First-principles data

At the PBE+D3(BJ) level, ZrSSe (space group P3m1) shows a volume of 23.3 Å³ per atom. According to PBE, YAl3N4 (space group Cmmm) has a density of 4.626 g/cm³, a mean distance to the nearest neighbour of 2.093 Å, a lattice constant a of 6.141 Å, a lattice constant b of 8.572 Å, a lattice constant c of 3.081 Å and a mean distance from the Al site to its 6 nearest neighbours of 2.129 Å. According to PBEsol, Fe2CoNi (space group Pmm2) (remark: doubtful) has a spin polarisation near the Fermi level of -22.79 %. At the HSEsol level, VNbO4 (space group Cmmm) (+3% biaxial strain in the (001) plane) shows a magnetic moment of 0.33 μB per atom. According to r2SCAN, Ge2ZrTiO6 (space group I4mm) has an electron effective mass of 0.43 electron masses. At the PBEsol level, Rb6ClBr5 (space group C2/m) shows a volume of 33.1 Å³ per atom. According to HSE06@PBE, Ga5P2As2Sb (space group Cm) has a theoretical smallest direct gap of 1.291 eV. According to LDA, layered perovskite dipotassium manganese tetrafluoride has a formation energy of -2.80 eV per atom. At the PBE level, Ti6BSi2 (space group P-62m) (+1.6% (0001) biaxial strain) shows a density of states within about 0.2 eV of the Fermi level of 0.646 states/eV per atom, an energy relative to the unstrained cell of 6.520 meV/atom and a mean in-plane stress, positive in tension of 4.474 GPa. At the MACE-MPA-0 (machine-learned potential) level, ScGa2AlO6 (space group Cm) (remark: without LO-TO splitting) shows a highest zone-center phonon of 727 cm⁻¹. According to PET-OMat-S (machine-learned potential), Hf6CoNi3Si6 (space group Cm) has a volume of 15.2 Å³ per atom. According to PBE+U, NaMgHBr2 (space group Pmmm) has a hole mass (harmonic mean over directions) of 1.201 m_e. At the MACE-MPA-0 (machine-learned potential) level, Fe2Pt3Pd3 (space group P4mm) shows a volume of 14.9 Å³ per atom. According to SevenNet-l3i5 (machine-learned potential), CoCu3 (space group Pmmm) (+2% (001) biaxial strain) has an energy relative to the unstrained cell of 8.940 meV/atom and a mean in-plane stress, positive in tension of 6.087 GPa. At the LDA level, Mn2AsBr (space group P3m1) (remark: doubtful: it relaxed to a cell whose proportions differ from the given one's by over 8%) shows a density of states at the Fermi level of 0.991 states/eV per atom, a mean Fermi velocity of 1.962 10⁵ m/s, a spin polarisation near the Fermi level of 69.36 % and a largest spin moment on one atom of 1.192 μB. According to PBEsol, Ta3NbO10 (space group Amm2) (at 1.5 GPa) has a lattice constant a of 7.101 Å, a lattice constant b of 7.093 Å, a lattice constant c of 9.398 Å, a density of 5.582 g/cm³, a mean distance to the nearest neighbour of 1.861 Å and a shortest distance from Nb to its first shell of neighbours of 1.851 Å.